Computed values

Q: What does r2SCAN+rVV10 give for initially bare GaN(10-10), after replacing 3.0 N per nm² by 3 Br each (surface area of 0.99 nm² per cell) (remark: a rebuilt layer, which a real surface needn't reach)?
A: The broken back-bond count per simulation cell is 2.

Q: What does r2SCAN+rVV10 give for a rearranged form of bare C54-TiSi2(001), after adsorbing 3.8 O per nm² (1.57 nm² cell) (remark: a rebuilt layer, which a real surface needn't reach)?
A: The broken back-bond count per simulation cell is 10.

Q: What does r2SCAN+rVV10 give for initially bare amorphous HfO2, after adsorbing 10.0 HCl per nm² (1.20 nm² cell) (remark: a rebuilt layer, which a real surface needn't reach; one patch of a glass that a learned potential made)?
A: The broken back-bond count per simulation cell is 14.

Q: What does r2SCAN+rVV10 give for diamond(111), with one H on each top C atom, after replacing 1.1 H per nm² by F (surface area of 0.88 nm² per cell)?
A: The broken back-bond count per simulation cell is 0.

Q: What does r2SCAN+rVV10 give for an amorphous Si3N4 model with F and NH, rearranged, after 6.9 HF per square nanometre have adsorbed (surface area of 1.16 nm² per cell) (remark: a rebuilt layer, which a real surface needn't reach; one patch of a glass that a learned potential made)?
A: The broken back-bond count per simulation cell is 13.

Q: What does r2SCAN+rVV10 give for bare Au(111) following fluorine adsorption, 3.4 × 10¹⁴ cm⁻² F added (surface area of 0.87 nm² per cell)?
A: The broken back-bond count per simulation cell is 0.

Task: estimate the r2SCAN+rVV10 result for initially bare Si-Co-Si-trilayer-terminated CoSi2(111) after adsorption of 8.2 N per nm² (surface area of 1.10 nm² per cell) (remark: a rebuilt layer, which a real surface needn't reach).
Answer: broken back-bond count per simulation cell 33

Q: What does r2SCAN+rVV10 give for H-terminated Ge(111) (one H per top Ge atom) with 0.8 H per nm² replaced by F (surface area of 1.25 nm² per cell)?
A: The broken back-bond count per simulation cell is 0.

Task: estimate the r2SCAN+rVV10 result for Si(111), with one F on each top Si atom, after adsorbing 6.9 F per nm² (1.15 nm² cell) (remark: a rebuilt layer, which a real surface needn't reach).
Answer: broken back-bond count per simulation cell 7

Q: What does r2SCAN+rVV10 give for the initially bare anatase TiO2(001) surface at an adsorbed HF coverage of 10.9 nm⁻² (surface area of 1.28 nm² per cell) (remark: a rebuilt layer, which a real surface needn't reach; the starting surface has a lower form)?
A: The broken back-bond count per simulation cell is 13.

Q: What does r2SCAN+rVV10 give for initially clean cubic TaN(100) after adsorption of 15.6 H atoms per nm² (surface area of 0.77 nm² per cell) (remark: a rebuilt layer, which a real surface needn't reach; r2SCAN+rVV10's magnetism here may be an artefact; the slab may be too thin; the starting surface has a lower form)?
A: The broken back-bond count per simulation cell is 17.

Task: estimate the r2SCAN+rVV10 result for the initially bare rutile SnO2(110) surface at HBr coverage of 7.0 nm⁻² (surface area of 1.29 nm² per cell) (remark: a rebuilt layer, which a real surface needn't reach; sensitive to the slab's thickness).
Answer: broken back-bond count per simulation cell 6

Task: estimate the r2SCAN+rVV10 result for the rearranged hydroxylated (OH-terminated) hexagonal La2O3(0001) surface at an adsorbed HF coverage of 6.7 nm⁻² (surface area of 1.20 nm² per cell) (remark: a rebuilt layer, which a real surface needn't reach).
Answer: broken back-bond count per simulation cell 13

Q: What does r2SCAN+rVV10 give for W(110)-(2×1)-O (0.5 ML, threefold hollow sites) after adsorption of 10.6 F atoms/nm² (surface area of 1.13 nm² per cell) (remark: a rebuilt layer, which a real surface needn't reach)?
A: The broken back-bond count per simulation cell is 8.

Q: What does r2SCAN+rVV10 give for initially unpassivated InP(110) with iodine adsorbed to an areal density of 2.7 atoms/nm² (surface area of 1.47 nm² per cell) (remark: a rebuilt layer, which a real surface needn't reach)?
A: The broken back-bond count per simulation cell is 4.